According to r²SCAN, Cu2Fe4Ca3As6 (space group C2/m, monoclinic) has a mass density of 5.29 g/cm3, a crystal binding energy relative to isolated atoms of 3.89 eV/atom and a density of states at the Fermi energy of 0.295 per eV per atom.

According to r²SCAN, TaTi2C (space group P63/mmc, hexagonal) has a mass density of 8.30 g/cm3, an energy relative to the most stable decomposition products of 116 meV per atom, a crystal binding energy relative to isolated atoms of 6.69 eV/atom and a density of states at the Fermi energy of 0.90 per eV per atom.

According to r2SCAN+rVV10, VAu2Sb (space group I4/mcm, tetragonal) has a mass density of 12.28 g/cm3, an energy relative to the most stable decomposition products of 262 meV per atom, a crystal binding energy relative to isolated atoms of 3.72 eV/atom and a density of states at the Fermi energy of 0.63 per eV per atom.

According to r²SCAN, SnAlF7 (space group Imma, orthorhombic) has a mass density of 3.63 g/cm3, an energy relative to the most stable decomposition products of 22 meV per atom and a crystal binding energy relative to isolated atoms of 4.60 eV/atom.

At the r²SCAN level, Ga2La2BaAs4 (space group P-1, triclinic) shows a mass density of 5.64 g/cm3, an energy relative to the most stable decomposition products of 72 meV per atom, a crystal binding energy relative to isolated atoms of 4.20 eV/atom and a density of states at the Fermi energy of 0.04 per eV per atom.

At the r²SCAN level, SrZnSn5 (space group Cc) shows a mass density of 5.47 g/cm3, an energy relative to the most stable decomposition products of 90 meV per atom and a crystal binding energy relative to isolated atoms of 2.98 eV/atom.

At the r²SCAN level, LaTiAg6 (space group Pm) shows a mass density of 8.72 g/cm3, an energy relative to the most stable decomposition products of 25 meV per atom, a crystal binding energy relative to isolated atoms of 3.37 eV/atom and a density of states at the Fermi energy of 0.46 per eV per atom.

At the r²SCAN level, NiMn5Ti4Si2 (space group Amm2, orthorhombic) shows a mass density of 5.94 g/cm3, an energy relative to the most stable decomposition products of 5 meV per atom, a crystal binding energy relative to isolated atoms of 4.51 eV/atom and a density of states at the Fermi energy of 0.38 per eV per atom.

According to r²SCAN, FeLuSi (space group Pnma, orthorhombic) has a mass density of 8.56 g/cm3, a crystal binding energy relative to isolated atoms of 5.10 eV/atom and a density of states at the Fermi energy of 0.421 per eV per atom.

At the r2SCAN+U+rVV10 level, MnInO5As (space group P-1, triclinic) shows a mass density of 5.34 g/cm3 and an energy relative to the most stable decomposition products of 10 meV per atom.

At the r²SCAN level, CrVGe2 (space group Pbam, orthorhombic) shows a mass density of 7.03 g/cm3, an energy relative to the most stable decomposition products of 97 meV per atom, a crystal binding energy relative to isolated atoms of 4.06 eV/atom and a density of states at the Fermi energy of 0.43 per eV per atom.

According to HSE, CuAsTe (space group Pnma, orthorhombic) has a mass density of 5.88 g/cm3 and an energy relative to the most stable decomposition products of -3 meV per atom.

At the r2SCAN+rVV10 level, manganese(II) thiocyanate (space group C2/m, monoclinic) shows a mass density of 2.33 g/cm3, an energy relative to the most stable decomposition products of 268 meV per atom and a crystal binding energy relative to isolated atoms of 5.03 eV/atom.

According to r²SCAN, vanadyl arsenate (space group P1, triclinic) has a mass density of 2.82 g/cm3 and a crystal binding energy relative to isolated atoms of 4.65 eV/atom.

At the r2SCAN+U level, Cu3BiFr2F11 (space group Cm, monoclinic) shows a mass density of 5.87 g/cm3 and an energy relative to the most stable decomposition products of 26 meV per atom.

At the r2SCAN+rVV10 level, IrP2O5 (space group P321, trigonal) shows a mass density of 5.23 g/cm3, an energy relative to the most stable decomposition products of 167 meV per atom, a crystal binding energy relative to isolated atoms of 5.34 eV/atom and a density of states at the Fermi energy of 0.15 per eV per atom.

At the r²SCAN level, NbLa2O5 (space group I4/m, tetragonal) shows a mass density of 5.99 g/cm3 and a crystal binding energy relative to isolated atoms of 6.94 eV/atom.

According to r²SCAN, TiMn2O6 (space group P21, monoclinic) has a mass density of 4.83 g/cm3, an energy relative to the most stable decomposition products of 69 meV per atom and a crystal binding energy relative to isolated atoms of 5.51 eV/atom.

According to r2SCAN+rVV10, Y4CN2 (space group R-3m, rhombohedral) has a mass density of 5.17 g/cm3, an energy relative to the most stable decomposition products of 67 meV per atom, a crystal binding energy relative to isolated atoms of 6.23 eV/atom and a density of states at the Fermi energy of 0.19 per eV per atom.

At the r²SCAN level, Re2W2ScC4 (space group P3m1, trigonal) shows a mass density of 13.95 g/cm3, an energy relative to the most stable decomposition products of 38 meV per atom, a crystal binding energy relative to isolated atoms of 7.49 eV/atom and a density of states at the Fermi energy of 0.26 per eV per atom.

According to r²SCAN, La6O10 (space group C2/m, monoclinic) has a mass density of 6.48 g/cm3, an energy relative to the most stable decomposition products of 22 meV per atom and a crystal binding energy relative to isolated atoms of 6.71 eV/atom.

According to r²SCAN, Sn4CrTi2 (space group P4/mmm, tetragonal) has a mass density of 6.80 g/cm3, an energy relative to the most stable decomposition products of 156 meV per atom, a crystal binding energy relative to isolated atoms of 3.76 eV/atom and a density of states at the Fermi energy of 0.53 per eV per atom.

At the r²SCAN level, Ni4Pd11In (space group I4/mmm) shows a mass density of 11.11 g/cm3, an energy relative to the most stable decomposition products of 19 meV per atom, a crystal binding energy relative to isolated atoms of 4.26 eV/atom and a density of states at the Fermi energy of 0.81 per eV per atom.

According to r²SCAN, PtPd2Fe (space group P4/mmm, tetragonal) has a mass density of 13.29 g/cm3, an energy relative to the most stable decomposition products of 3 meV per atom, a crystal binding energy relative to isolated atoms of 4.85 eV/atom and a density of states at the Fermi energy of 0.62 per eV per atom.